{"formula": "AlNaSbH", "sg": "No. 160", "xc": "r2SCAN+D3(BJ)", "remark": "doubtful: it includes the strain energy of another functional's geometry", "enthalpy of formation [eV/atom]": -0.31}
{"formula": "yttrium gallium aluminum carbide Y2GaAlC", "sg": "No. 123", "xc": "TPSS", "average DOS within approximately ±0.2 eV of the Fermi level [states/eV per atom]": 0.249}
{"formula": "C40 VSi2", "sg": "P6222", "xc": "DFT-r2SCAN", "wavenumber of the lowest-lying optical phonon at the Brillouin zone centre (negative if imaginary) [1/cm]": 158.5}
{"formula": "HfNbFe", "sg": "Imma", "xc": "PET-OMat-S (machine-learned potential)", "enthalpy of formation [eV/atom]": -0.14}
{"formula": "strontium zinc iodide Sr2ZnI6", "sg": "No. 12", "xc": "r2SCAN+rVV10", "wavenumber of the lowest-lying optical phonon at the Brillouin zone centre (negative if imaginary) [1/cm]": -78.67}
{"formula": "strontium copper silver arsenide Sr3CuAg2As3", "sg": "No. 155", "xc": "DFT-HSE06", "calculated energy gap [eV]": 0.00}
{"formula": "eta-Ti3N2", "xc": "DFT (LDA)", "V/N [Å³/atom]": 10.7}
{"formula": "zirconium silver aluminum silicide Zr3AgAl3Si2", "sg": "No. 189", "xc": "optB86b-vdW", "average DOS within approximately ±0.2 eV of the Fermi level [states/eV per atom]": 0.645}
{"formula": "zinc-blende BAs", "case": "+1.6% uniaxial strain along [110], other dimensions held", "xc": "DFT-PBEsol", "wavenumber of the lowest-lying optical phonon at the Brillouin zone centre (negative if imaginary) [1/cm]": 671.5}
{"formula": "MgSiF6", "sg": "No. 225", "xc": "DD-r2SCANH", "calculated energy gap [eV]": 14.70}
{"formula": "LiPd2Au9", "sg": "P-3m1", "xc": "DFT-PBEsol", "wavenumber of the lowest-lying optical phonon at the Brillouin zone centre (negative if imaginary) [1/cm]": 51.96}
{"formula": "AgSbS2", "sg": "Pnma", "xc": "r2SCAN+D3(BJ)", "enthalpy of formation [eV/atom]": -0.30, "experimental value": "AgSbS2 (phase not stated): formation enthalpy = -103 kJ/mol (298 K, EMF)"}
{"formula": "Ca2AuN", "sg": "R3m", "xc": "DFT-r2SCAN", "enthalpy of formation [eV/atom]": -0.91}
{"formula": "sodium aluminum molybdenum oxide NaAlMo2O8", "sg": "No. 164", "xc": "DFT-PBEsol", "calculated direct band gap [eV]": 3.963, "experimental value": "NaAlMo2O8 (monoclinic, C2/c): optical gap = 4.5 eV (ceramic, diffuse reflectance)"}
{"formula": "calcium silver arsenide CaAgAs", "sg": "No. 186", "xc": "r2SCANh", "calculated energy gap [eV]": 0.69}
{"formula": "Pb2SSe", "sg": "I41/amd", "xc": "r2SCAN+rVV10", "V/N [Å³/atom]": 27.6}